DFT results

Within DFT-r2SCAN, the (100) face of ordered ReNi2Ga0.5Al0.5 in C2/m (slab thickness = 10.6 Å) (remark: doubtful: it includes the strain energy of another functional's geometry) is found to have a specific surface energy of 2.38 J/m². Within DFT (LDA), the (11-20) face of NiAs-type chromium(II) telluride in P6_3/mmc (slab thickness = 8.1 Å) (remark: doubtful: it includes the strain energy of another functional's geometry) is found to have a specific surface energy of 0.82 J/m².